At the LDA level, the Pb2SSe(110) surface (space group P4mm, tetragonal) (12.3 Å film) (remark: doubtful: it includes the strain energy of another functional's geometry) shows a surface energy γ of 0.3 J/m².
According to PET-OMat-S (machine-learned potential), the TiNiGa(10-10) surface (space group P-62m, hexagonal) (17.4 Å film) has a surface energy γ of 2.1 J/m².
According to AM05, the ZrTa2C3(001) surface (space group Immm, orthorhombic) (19.3 Å film) (remark: doubtful: it includes the strain energy of another functional's geometry) has a surface energy γ of 4.0 J/m².
According to PBE, the AlBN2(11-20) surface (space group P3m1, trigonal) (5.7 Å film) has a surface energy γ of 0.0 J/m².